First-principles data

| Crystal | Space group | Case | Functional | Remark | Result |
|---|---|---|---|---|---|
| CoNiTe2 | P-3m1 | +2% uniaxial strain along [0001] | DFT-PBEsol | without LO-TO splitting | highest optical phonon frequency at Γ 216 cm⁻¹ |
| Y$_{2}$InGaO$_{6}$ | R3, No. 146 | - | MACE-MPA-0 (machine-learned potential) | - | second-order elastic constant C$_{44}$ 55.72 GPa |
| ZrSi$_{5}$C$_{3}$Ge$_{3}$ | Pm, No. 6 | 16 GPa | PET-OMAD-S (machine-learned potential) | - | volume 13.2 Å3/atom |
| MnFePtNi5 | Pmm2 | on the lattice of MnFeCoNi5 | DFT-PBE | - | magnetic moment 1.16 Bohr magnetons per atom |